Calculated properties

When an O atom (bonded to 2 In and 2 Ga; 3.08 Å from the defect) at an O vacancy with one H 2.7 Å away (charge -1; as H on metal; the missing O was bonded to 1 In, 1 Ga and 1 Zn; the metals nearest to the vacant site are Zn at 1.8 Å, In at 1.8 Å, In at 2.8 Å, In at 2.9 Å and Ga at 3.1 Å) in amorphous In-Ga-Zn oxide (In:Ga:Zn = 4:2:3) is calculated with DFT (r2SCAN) (remark: such values missed their lab check; a learned potential made the glass; metals trap two of the electrons, and in HSE06 such forms are almost never as stable as charge +1; the sign means little, as η is near 1), the quadrupole coupling C_Q of ¹⁷O is 1.86 MHz and the field-gradient asymmetry η is 0.96.